Calculations on orthorhombic Sc2ZnAl3 (Fmmm, #69) with r2SCAN yield a heat of formation of -0.49 eV/atom.